1. diamond cubic silicon, C–S defect pair (C(Si)–S(Si)), charge +1, spin 1/2, about C3v symmetry, nucleus: Si with 4 Si at 2.36 Å, 7.19 Å from the atom with the most spin, mean of 3 alike: hybrid DFT (HSE06) (remark: sensitive to the k-mesh) net spin on the atom (in its Voronoi cell) 0.005 electrons, net p spin on the atom (in its PAW sphere) 0.002 electrons
2. beta-silicon nitride, Ge–vacancy defect pair (Ge(Si)–V(N)), charge 0, spin 1/2, on the N site with 3 Si at a mean 1.73 Å, about Cs symmetry, nucleus: Si with 3 N at 1.72 to 1.74 Å, with the most spin: DD-PBE0 on HSE06 geometries net spin on the atom (in its Voronoi cell) 0.309 electrons
3. 4H-SiC (P63mc), Y on Si's site, 4H polytype, charge 0, spin 1/2, on the quasi-cubic site of Si, about Cs symmetry, nucleus: C with 3 Si at 1.81 to 1.83 Å and 1 Y at 2.20 Å, 3.77 Å from the atom with the most spin, mean of 2 alike: r2SCAN on HSE06 geometries net spin on the atom (in its Voronoi cell) 0.048 electrons
4. monoclinic HfO2 (P21/c), W on Hf's site, charge -2, spin 1, about C1 symmetry, nucleus: Hf with 7 O at 2.04 to 2.32 Å, 2.87 Å from the atom with the most spin: DD-PBE0 on HSE06 geometries (remark: this charge is never the stable one) net spin on the atom (in its Voronoi cell) -0.063 electrons